DFT results

* tetragonal BaRhPtIn2 (space group P4/nmm, tetragonal), neutral V_Rh defect, 30-atom supercell, elemental reference states: r²SCAN E_form 0.69 eV
* tetragonal MoIr2Co (space group I4/mmm, tetragonal), neutral Co_Mo defect, 32-atom host supercell: PBEsol+DMFT largest persistent d-electron local moment in the paramagnet 0.775 μ_B, max. instantaneous d moment 1.754 μ_B
* tetragonal Nb4W5 (space group I4/mmm, tetragonal), (100) face, thickness t = 14.4 Å: HSE06 D(E) averaged from about 0.2 eV below to about 0.2 eV above EF 0.577 states/eV per atom
* trigonal ZnHg7Se4Te4 (space group P3m1, trigonal): PBEsol+D3(BJ) (remark: doubtful: it includes the strain energy of another functional's geometry) formation energy from the elements -0.06 eV atom⁻¹
* tetragonal Pt6GaAl (space group P4/mmm, tetragonal): LDA D(E) averaged from about 0.4 eV below to about 0.4 eV above EF 0.593 states/eV per atom
* orthorhombic silicon(IV) sulfide: HSE06 calculated maximum bandgap in the neighbourhood of the Fermi energy 3.883 eV, calculated E_gap (HOMO-LUMO) 3.883 eV
* tetragonal NiCr2Te4 (space group I41/amd, tetragonal), neutral Cr_Te defect, 28-atom supercell, elemental reference states: PBEsol E_form 4.52 eV
* chalcopyrite zinc tin antimonide, Mn_Sn defect, 25% Mn substitution: WC (remark: doubtful: the moment doesn't fit the electron count, so bands are partly filled on this k-mesh) M_tot per cell 3.625 μ_B, largest local spin magnetic moment μ_spin 3.755 μ_B